InSb3STe2Se3 [Cm] / PBEsol+D3(BJ) (remark: doubtful: it includes the strain energy of another functional's geometry) / ΔHf: -0.25 eV per atom
PbSi3Ge4 [R3m] / GGA-PBEsol / ΔHf: 0.15 eV per atom
La2PdAl6 [P-3m1] / r²SCAN / ΔHf: -0.55 eV per atom
TiCu5Sb [P4/mmm] / WC / ΔHf: 0.18 eV per atom
Zn2SnGe2O8 [C2/m] / GGA-PBEsol / ΔHf: -1.60 eV per atom
TiSi3C4 [R3m] / GGA-PBEsol / ΔHf: -0.17 eV per atom
Cs2TeS2 [Cmc21] / GGA-PBEsol / ΔHf: -0.88 eV per atom
Al4NAs2P [I-4] / PET-OMAD-S (machine-learned potential) / ΔHf: -0.61 eV per atom
Mg2Mn2SeTe3 [P-4m2] / PET-OMat-S (machine-learned potential) (remark: not the ground state) / ΔHf: -0.55 eV per atom
Cs2MgI4 [I4/mmm] / HSE / ΔHf: -1.54 eV per atom
Ba4Y3BiO10 [P1] / SevenNet-0+D3(BJ) (machine-learned potential) / ΔHf: -2.80 eV per atom
AlB2N2P [I-4m2] / PET-OMat-S (machine-learned potential) / ΔHf: -0.62 eV per atom
ZrSSe [P3m1] / MS-PBEl (remark: doubtful: it includes the strain energy of another functional's geometry) / ΔHf: -1.47 eV per atom
Pt2CdZn [Pmmm] / r²SCAN / ΔHf: -0.49 eV per atom
CaLaZn [I4mm] / r²SCAN / ΔHf: -0.19 eV per atom
Au2CdGeS3Se [Cm] / HSE / ΔHf: -0.28 eV per atom